orthorhombic Al₆Rh₄CoPt (space group Amm2) / PBEsol+DMFT / maximum dynamically screened moment of a d shell in the paramagnetic state: 0.223 μB / largest instantaneous d-electron local moment: 1.352 μB / quasi-particle mass in units of the bare band mass: 1.189
orthorhombic V₃B₄ (space group Immm) / PBEsol+DMFT / maximum dynamically screened moment of a d shell in the paramagnetic state: 0.122 μB / largest instantaneous d-electron local moment: 1.763 μB / quasi-particle mass in units of the bare band mass: 1.181
cubic MoFeO₄ (space group F4̄3m), tantalum on the molybdenum site, 1 out of 4 / PBEsol+DMFT / maximum dynamically screened moment of a d shell in the paramagnetic state: 4.631 μB / largest instantaneous d-electron local moment: 4.669 μB
trigonal RuAgKCl₆ (space group P312) / PBEsol+DMFT / maximum dynamically screened moment of a d shell in the paramagnetic state: 1.759 μB / largest instantaneous d-electron local moment: 2.132 μB
trigonal VHf₆Sb₂ (space group P31m), neutral antimony vacancy defect, 27-atom host supercell / PBEsol+DMFT / maximum dynamically screened moment of a d shell in the paramagnetic state: 0.208 μB / largest instantaneous d-electron local moment: 1.886 μB
hexagonal CuNi₅ (space group P6̄m2) / PBEsol+DMFT / maximum dynamically screened moment of a d shell in the paramagnetic state: 0.328 μB / largest instantaneous d-electron local moment: 1.039 μB / quasi-particle mass in units of the bare band mass: 2.250
hexagonal Pt₂Fe (101̄0) (space group P6̄2m), 12.7 Å thick layer / PBEsol+DMFT / maximum dynamically screened moment of a d shell in the paramagnetic state: 2.929 μB / largest instantaneous d-electron local moment: 3.054 μB
cubic MnK₂Cl₆ (space group Fm3̄m) / PBEsol+DMFT / maximum dynamically screened moment of a d shell in the paramagnetic state: 3.239 μB / largest instantaneous d-electron local moment: 3.451 μB
orthorhombic Cu₃Sr₂O₅ (space group Cmmm) / PBEsol+DMFT / maximum dynamically screened moment of a d shell in the paramagnetic state: 0.341 μB / largest instantaneous d-electron local moment: 0.907 μB
Pd2AgCuIn (space group R3m) / PBEsol+DMFT / maximum dynamically screened moment of a d shell in the paramagnetic state: 0.012 μB / largest instantaneous d-electron local moment: 0.643 μB
hexagonal VZr₂C (space group P6₃/mmc) / PBEsol+DMFT / maximum dynamically screened moment of a d shell in the paramagnetic state: 2.112 μB / largest instantaneous d-electron local moment: 2.759 μB
cubic AgCo₄Ta (space group F4̄3m), neutral silver vacancy defect, 24-atom host supercell / PBEsol+DMFT / maximum dynamically screened moment of a d shell in the paramagnetic state: 0.504 μB / largest instantaneous d-electron local moment: 1.523 μB
tetragonal Ag₃CrS₄ (space group I4̄2m), neutral chromium vacancy defect, 32-atom host supercell / PBEsol+DMFT / maximum dynamically screened moment of a d shell in the paramagnetic state: 1.141 μB / largest instantaneous d-electron local moment: 2.199 μB
rhombohedral Pd₅Co (space group R32) / PBEsol+DMFT / maximum dynamically screened moment of a d shell in the paramagnetic state: 1.932 μB / largest instantaneous d-electron local moment: 2.054 μB
orthorhombic TiSi (100) (space group Cmmm), 5.4 Å thick layer / PBEsol+DMFT / maximum dynamically screened moment of a d shell in the paramagnetic state: 0.317 μB / largest instantaneous d-electron local moment: 1.670 μB / quasi-particle mass in units of the bare band mass: 1.272
tetragonal PdFeNb₂ (space group P4/mmm), nickel on the iron site, dopant: Ni, 25% / PBEsol+DMFT / maximum dynamically screened moment of a d shell in the paramagnetic state: 0.562 μB / largest instantaneous d-electron local moment: 1.840 μB
La8RhGe5 (space group I-4) / PBEsol+DMFT / maximum dynamically screened moment of a d shell in the paramagnetic state: 0.020 μB / largest instantaneous d-electron local moment: 1.180 μB
CoPt2Pd2 (space group I4/mmm) / PBEsol+DMFT / maximum dynamically screened moment of a d shell in the paramagnetic state: 1.496 μB / largest instantaneous d-electron local moment: 1.897 μB / quasi-particle mass in units of the bare band mass: 2.239
orthorhombic FeSbTe (space group Pnma) / PBEsol+DMFT (remark: not the ground state) / maximum dynamically screened moment of a d shell in the paramagnetic state: 2.327 μB / largest instantaneous d-electron local moment: 2.550 μB
FeNi2S4 (space group I41/amd), neutral Fe-on-S antisite, 28-atom cell / PBEsol+DMFT / maximum dynamically screened moment of a d shell in the paramagnetic state: 3.025 μB / largest instantaneous d-electron local moment: 3.108 μB
hexagonal AlAgCo₂ (112̄0) (space group P6̄m2), 6.7 Å thick layer / PBEsol+DMFT / maximum dynamically screened moment of a d shell in the paramagnetic state: 1.164 μB / largest instantaneous d-electron local moment: 1.677 μB / quasi-particle mass in units of the bare band mass: 2.795
hexagonal Co₄Rh (space group P6̄m2) / PBEsol+DMFT / maximum dynamically screened moment of a d shell in the paramagnetic state: 0.856 μB / largest instantaneous d-electron local moment: 1.669 μB
monoclinic NiIrSe₄ (space group C2/m), two-dimensional crystal, 1 ML / PBEsol+DMFT / maximum dynamically screened moment of a d shell in the paramagnetic state: 0.017 μB / largest instantaneous d-electron local moment: 1.080 μB / quasi-particle mass in units of the bare band mass: 1.018
tetragonal TiTa₂O₆ (001) (space group P4₂/mnm), 8.9 Å thick layer / PBEsol+DMFT / maximum dynamically screened moment of a d shell in the paramagnetic state: 0.020 μB / largest instantaneous d-electron local moment: 1.180 μB